## am-InGaZnO4, O atom (neighbours Ga at 1.89 Å (which has 4 O), Zn at 1.96 Å (5 O), In at 2.14 Å (4 O), Zn at 2.16 Å (5 O); 2.71 Å from the defect) at interstitial H (charge -1; as H on metal; nearest metals Zn at 1.8 Å, In at 2.0 Å, Ga at 2.8 Å, Ga at 3.1 Å and In at 3.2 Å)
r2SCAN meta-GGA results
remark: not checked against measurements; a learned potential made the glass; usually not the lowest form at this charge; without the cell's charged background, about 0.2 eV higher per unit of positive charge; with the core hole its sign may differ
initial-state O 1s binding-energy shift (relative to its element's mean in the defect-free film): 0.12 eV
initial-state O 1s binding-energy shift (relative to the same atom without the defect): 0.70 eV